Computed values

Calculations on the reaction N-H* + Zr(MeCp)2Me(OMe) → N-Zr(MeCp)2(OMe)* + CH4 (first ligand exchange) on β-Si3N4(0001) with 6.0 NH2 and 6.0 NH per nm² (1.50 nm² cell) with RPBE//r2SCAN+rVV10 (remark: not checked against measurements) yield an energy change on reactant adsorption (adsorbed minus separated) of 0.42 eV, an energy of the separated products relative to the separated reactants of 0.50 eV, a reaction energy from separated reactants to separated products at the most favorable site found of 0.07 eV, a relative energy of the adsorbed product state before desorption (separated reactants = 0) of 0.61 eV and a ΔE_des (gaseous product) of -0.10 eV.
With r2SCAN+rVV10, we obtain for the etch step (*Si)2(*SiI)SiI + H2O(g) → (*Si)2(*SiI)Si(OH) + HI(g) (H2O replacing I) on Si(100)-2×1 with the dangling bond of every dimer atom saturated by one I (simulation box with 1.18 nm² in-plane area) (remark: includes the strain of a crowded layer) a ΔE_ZPE, adsorbed reactant to TS of 0.03 eV, a change in zero-point energy from the separated reactants to the transition state of 0.06 eV, a ZPE correction to E_ads (before reaction) of 0.03 eV and a zero-point correction ΔE_ZPE to the energy of reaction from isolated reactants to isolated products of -0.08 eV.
Calculations on a Zn atom (bonded to 5 O; 3.10 Å from the defect) at an O vacancy with one H 2.7 Å away (charge -1; as H on metal; the missing O was bonded to 3 In and 1 Zn; the metals nearest to the vacant site are In at 1.5 Å, In at 2.1 Å, Zn at 2.2 Å, In at 2.4 Å and In at 3.7 Å) in a-In-Zn-O (cation ratio In:Zn = 2:1) with r²SCAN (remark: such values missed their lab check; a learned potential made the glass; it may ionize in a larger cell; metals trap two of the electrons, and in HSE06 such forms are almost never as stable as charge +1) yield a ⁶⁷Zn quadrupolar coupling constant C_Q of -23.0 MHz and a quadrupolar asymmetry parameter ηQ of 0.26.
With rev-vdW-DF2, we obtain for the reaction HCOOH* → COOH* + H* on Ru(10-15) precovered with 1.8 (Cp) per nm² (1.69 nm² cell) (remark: not checked against measurements) a ΔE_rxn (species adsorbed separately) of -0.83 eV.